Computed values

We ran r²SCAN+rVV10 on the reaction Cl* → Cl(g) (desorption of a radical) at a surface Si atom on otherwise H-saturated 3C-SiC(001)-2×1 slab (next to an H-covered Si atom, in-plane cell area 1.52 nm²) and found that its length of the Si-Cl bond before it breaks is 2.08 Å.